Computed values

| Crystal | Space group | Functional | Refractive index for light polarized perpendicular to the c axis | Refractive index nc (E ∥ c) |
|---|---|---|---|---|
| GaAlSb2 | P-4m2 | r2SCAN and r2SCAN+rVV10 | 3.518 | 3.515 |